Crystal  System  Theory  Remark  Energy of the transition state less that on the clean surface, both relative to the gas [eV]
the reaction Rh(acac)(CO)2* → Rh(acac)(CO)* + CO* on Rh(211) precovered with 7.9 O per nm²  1.78 nm² cell, acac: acetylacetonate  optB88-vdW//rev-vdW-DF2  the same calculation in rev-vdW-DF2 missed its lab check on clean surfaces' barriers; it binds differently on the clean surface  3.18